According to r2SCAN, Hg on Si's site in β-Si3N4 (space group P63/m) (in its lowest form at each charge) (remark: not checked against measurements) has a relaxation volume for q = -2, EF at the VBM of 17.7 Å³, a defect relaxation volume in charge state -2 at EF = E_CBM of 13.0 Å³, a dE_f/dε_∥ ((001) biaxial strain, tension positive, charge state -2, EF = E_VBM) of -403 meV/%, a strain derivative of the defect formation energy for uniaxial stress along [100] (tensile strain positive), charge state -2, EF at the VBM, minimum over defect orientations of -160 meV/% and an upper limit over orientations of the formation energy vs. tensile strain slope, uniaxial stress along [100], charge -2, Fermi energy at the valence band edge of -38 meV/%.